Compound  Symmetry  Case  Method  Remark  max. stable charge state [e]
monoclinic HfO2  P21/c  Al-Al pair (Al_Hf–Al_Hf)  hybrid DFT (HSE06)  the host may rearrange around Al_Hf–Al_Hf(+2); a lower state of Al_Hf–Al_Hf(+2) may be missing; shallow levels aren't counted  2